Simulation summary

DFT (PBEsol) run on InPS2Se2 (C2) finished: hole mass (harmonic mean over directions) = 0.640 m_e, shear modulus (Hill average) = 11.46 GPa, Young's modulus (Hill average) = 28.91 GPa, Poisson's ratio (Hill average) = 0.261, longitudinal speed of sound in a polycrystal = 2.985 km/s
r2SCAN meta-GGA run on tetragonal Cd2ZnBeSe4 (P-42m) finished: hole mass (harmonic mean over directions) = 0.330 m_e, highest zone-centre vibration of the computed cell = 421.3 cm⁻¹
LAK run on monoclinic ordered AgInSe0.5Te1.5 (C2) finished: hole mass (harmonic mean over directions) = 0.208 m_e
r²SCAN+D3(BJ) run on rhombohedral ordered AsSbS1.5Se1.5 (R3m) finished: hole mass (harmonic mean over directions) = 0.572 m_e
MGGAC run on trigonal MgSrAsH (P3m1) finished: hole mass (harmonic mean over directions) = 0.531 m_e
mTASK run on Sc2InAlN4 (Cmmm) finished: hole mass (harmonic mean over directions) = 0.367 m_e
r2SCAN meta-GGA run on monoclinic Sn4CaSe3S2 (Cm) (remark: doubtful) finished: hole mass (harmonic mean over directions) = 0.270 m_e
r²SCAN+rVV10 run on cubic TeSnO4 (P2_13) (remark: doubtful) finished: hole mass (harmonic mean over directions) = 3.517 m_e
DFT-LDA run on GaAlSe2 (P-6m2) finished: hole mass (harmonic mean over directions) = 0.287 m_e, shear modulus (Hill average) = 19.23 GPa, Young's modulus (Hill average) = 47.94 GPa, elastic constant C11 = 99.64 GPa, elastic constant C12 = 27.83 GPa
r2SCAN meta-GGA run on tetragonal ordered AgGa0.5Al0.5S2 (I-4) finished: hole mass (harmonic mean over directions) = 0.760 m_e, shear modulus (Hill average) = 20.62 GPa, Young's modulus (Hill average) = 56.33 GPa, elastic constant C11 = 92.10 GPa, elastic constant C12 = 60.89 GPa
optB88-vdW run on monoclinic Cd4BeMgSe2Te4 (C2) finished: hole mass (harmonic mean over directions) = 0.225 m_e
TASK run on monoclinic MgCd5S4TeSe (Pm) finished: hole mass (harmonic mean over directions) = 0.538 m_e
r2SCAN meta-GGA run on monoclinic ordered Ba0.5Sr0.25Ca0.25Se (P2/m) finished: hole mass (harmonic mean over directions) = 0.533 m_e
r²SCAN+rVV10 run on monoclinic Ge6SeS5 (Cm) (remark: doubtful: the gap is so narrow that the bands may be inverted) finished: hole mass (harmonic mean over directions) = 0.639 m_e
DFT (PBEsol) run on orthorhombic NaYSTe (Cmmm) finished: hole mass (harmonic mean over directions) = 0.286 m_e, shear modulus (Hill average) = 31.72 GPa, Young's modulus (Hill average) = 79.38 GPa, highest zone-centre vibration of the computed cell = 287.1 cm⁻¹, Poisson's ratio (Hill average) = 0.251, longitudinal speed of sound in a polycrystal = 4.663 km/s
DFT (PBEsol) run on orthorhombic ordered K0.5Rb0.5NaCdTe2 (C222) finished: hole mass (harmonic mean over directions) = 0.298 m_e, shear modulus (Hill average) = 7.01 GPa, Young's modulus (Hill average) = 18.68 GPa, highest zone-centre vibration of the computed cell = 216.6 cm⁻¹, energy of mixing from RbNaCdTe2 and KNaCdTe2 in the I-4m2 structure = 0.469 meV/atom, Poisson's ratio (Hill average) = 0.333
DFT-LDA run on rhombohedral ZnCa4Se5 (R-3m) finished: hole mass (harmonic mean over directions) = 0.378 m_e
r2SCAN meta-GGA run on triclinic ordered SbTeSe0.5S0.5 (P-1) (remark: doubtful: this method may have relaxed the cell to another structure than the given one) finished: hole mass (harmonic mean over directions) = 0.678 m_e, shear modulus (Hill average) = 5.38 GPa, Young's modulus (Hill average) = 13.85 GPa, highest zone-centre vibration of the computed cell = 341.1 cm⁻¹
r2SCAN meta-GGA run on tetragonal HfRb2FBr5 (I4mm) (remark: doubtful) finished: hole mass (harmonic mean over directions) = 1.036 m_e
r2SCAN meta-GGA run on Cu2SOH2 (Pmn21) (remark: doubtful) finished: hole mass (harmonic mean over directions) = 1.051 m_e
r2SCAN meta-GGA run on CdAt3 (C2) finished: hole mass (harmonic mean over directions) = 1.221 m_e, shear modulus (Hill average) = 3.49 GPa, Young's modulus (Hill average) = 8.69 GPa, Poisson's ratio (Hill average) = 0.244, longitudinal speed of sound in a polycrystal = 1.274 km/s
DFT-LDA run on monoclinic AcLaLi4Cs2As4 (C2/m) finished: hole mass (harmonic mean over directions) = 0.353 m_e
DFT (PBEsol) run on CsNbCl6 (R-3m) (remark: doubtful) finished: hole mass (harmonic mean over directions) = 2.077 m_e
r2SCAN meta-GGA run on cubic BaRbAs (F-43m) (remark: doubtful) finished: hole mass (harmonic mean over directions) = 1.222 m_e